{"compound": "hexagonal BiIrZr6Sb", "space_group": "No. 174", "method": "LDA", "remark": "doubtful: it includes the strain energy of another functional's geometry", "alloy formation enthalpy from the P-62m parent compounds Zr6IrSb2 and Zr6IrBi2 [meV per atom]": -1.156}